Simulation summary

compound & symmetry & theory & remark & formation energy from the elements [eV/atom] & experiment \\
\hline
ordered Mg$_{0.5}$Zn$_{0.5}$O & R-3m, No. 166 & MACE-MPA-0 (machine-learned potential) & - & -2.1 & - \\
AuIn2 & I4/mcm & r²SCAN & - & -0.2 & AuIn2 (Fm-3m): formation enthalpy -18 kcal/mol (298.15 K) \\
MoFe$_3$Si$_2$ & P4/mmm, No. 123 & vdW-DF-C09 & - & -0.4 & - \\
AlSc4Zr & P4/mmm & HSE06 & doubtful: it includes the strain energy of another functional's geometry & -0.1 & - \\
NbTiSb & P4/nmm, No. 129 & r2SCAN+D3(BJ)-ATM & - & -0.3 & - \\
LuKO$_2$ & R-3m, No. 166 & HSE06 & - & -2.6 & - \\
Mg$_2$PtSi & P6$_3$/mmc, No. 194 & HSE06 & - & -0.7 & - \\
Hf2GaAl3 & R-3m & MS2 & doubtful: it includes the strain energy of another functional's geometry & -0.5 & - \\